## In3AlSb2P2 (Pmm2)
DFT (PBE) results
mixing energy relative to In3AlP4 and In3AlSb4 in the Pmm2 structure: 53.43 meV atom⁻¹